Computed values

Ba2CuIrGe6 (#38) by MACE-MPA-0 (machine-learned potential) => Voigt–Reuss–Hill shear modulus 30.32 GPa, VRH Young's modulus 78.21 GPa, Poisson's ratio (Voigt–Reuss–Hill average) 0.289, polycrystalline longitudinal elastic wave velocity v_l 3.749 km s⁻¹, isotropic aggregate V_S 2.041 km s⁻¹, θ_D^el 241.8 K
orthorhombic Ti3Sn by vdW-DF2 => DOS within ~0.2 eV of E_F 1.207 states/eV per atom
Sc3Al4Ge2 (P-62m), on the lattice of Y3Al4Ge2 by AM05 => DOS within ~0.2 eV of E_F 0.585 states/eV per atom
MgZn4Se3Te2 (#8) by hybrid DFT (HSE06) => average volume per atom 26.1 Å3/atom